DFT results

* O interstitial near the amorphous HfO2/amorphous InGaZn4O7 interface, in amorphous InGaZn4O7, 5.1 Å from interface 2, coordinated by 2 Ga and 2 Zn in charge state 0 and by 2 Ga and 2 Zn in charge state -2: r2SCAN (remark: one site in one model; a metastable level in HSE06; the glass itself may hold the carrier; the defect moves or rebonds away from this site; the same calculation in HSE06 missed its lab check) transition level above valence band of amorphous InGaZn4O7 (0/-1) 0.85 eV, transition level above valence band of amorphous InGaZn4O7 (-1/-2) 0.60 eV